First-principles data

With r2SCAN meta-GGA, we obtain for magnesium sesquicarbide(001) surface (#58) (d_slab = 3.7 Å) an E_vac − E_CBM of 2.10 eV.
Calculations on PbVAsO6(11-20) surface (#149) (d_slab = 5.0 Å) with r2SCAN+rVV10 yield an E_vac − E_CBM of 5.25 eV.